Computed values

When rhombohedral Sb2Se3 (R-3m) is calculated with PBE+D3(BJ), the lowest zone-center optical phonon frequency (negative if imaginary) is 54.59 1/cm.
We ran DFT (PBE) on spinel CdCr2S4 (Fd-3m) (+2.25% biaxial strain in the (001) plane) and found that its effective mass of electrons is 0.25 m₀.
When CaCsIBr2 (P4/mmm) is calculated with DFT (r2SCAN), the heat of formation is -2.23 eV/atom.
When Na4SnO4 (P-1) (+2% uniaxial strain along [001]) is calculated with DFT (PBE), the a is 5.924 Å, the b is 5.934 Å, the unit-cell edge length c is 9.150 Å, the mass density is 3.228 g/cm³, the average nearest-neighbor distance is 2.154 Å and the shortest O–X distance (X in the first shell) is 1.973 Å.
We ran DFT (PBEsol) on Sr2CdGaBi4 (I-4m2) and found that its density of states within about 0.2 eV of the Fermi energy is 0.301 states/eV per atom.
We ran PBE+D3(BJ) on BiSbS3 (Cm) and found that its cell volume per atom is 24.2 Å³ per atom.
Experiment gives Bi2Ag (phase not stated) a band gap of 0 eV (a metal, no gap). We ran rSCAN on Bi2Ag (P21/m) and found that its calculated electronic band gap is 0.00 eV.
We ran HSE06@PBE on CdMgS2 (R3m) (-2% isotropic strain within the (0001) plane) and found that its calculated min. direct gap is 2.889 eV.